DFT results

Compound & Symmetry & System & observed & Method & Remark & Electron work function [eV] \\
\hline
(110) Hf3TiC2N2 surface & P4mm & film thickness 9.1 Å & - & PBE & - & 3.03 \\
(010) FeB-type TiSi surface & - & film thickness 5.5 Å & - & PBE & - & 4.10 \\
(010) HfTiVN3 surface & Imm2 & film thickness 4.4 Å & - & optB88-vdW & - & 2.92 \\
(11-20) Co2NiSi6 surface & P-3m1 & film thickness 5.7 Å & - & LDA & - & 4.92 \\
(001) WIrO4 surface & P21/c & film thickness 7.8 Å & - & LDA & - & 5.68 \\
(11-20) Zr2CS MAX phase surface & - & film thickness 6.8 Å & - & r2SCAN+rVV10 & - & 3.34 \\
(001) face-centered cubic Pd surface & - & film thickness 5.8 Å & Pd (Fm-3m): work function = 5 eV (polycrystal, outgassed and annealed at high temperature in high vacuum) & PBE & - & 5.11 \\
(11-20) ScCrC2 surface & P63/mmc & film thickness 6.5 Å & - & PBE & doubtful & 3.77 \\
(11-20) WMo2C3 surface & P-6m2 & film thickness 8.6 Å & - & r2SCAN & - & 4.41 \\
WReMoS3Se3 & - & atomically thin sheet & - & PBEsol & doubtful & 4.22 \\
(110) RuCoGa2 surface & P4/mmm & film thickness 6.2 Å & - & PBE & - & 4.79 \\
CaGe2 & P63mc & (10-10) surface, 3.5 Å film & - & PBEsol & - & 4.25 \\
(0001) hcp Co surface & P63/mmc & film thickness 18.1 Å & work function = 5.2 eV (single crystal, (0001) face, angle-resolved photoemission) & PBE & - & 4.93 \\
(110) TiTaNbC3 surface & I4mm & film thickness 8.9 Å & - & PBE & - & 3.72 \\
(010) TiTaAl4 surface & Amm2 & film thickness 5.8 Å & - & PBE & - & 4.31 \\
B2AlAsSb2 & P3m1 & (11-20) surface, 5.7 Å film & - & r2SCAN & - & 5.22 \\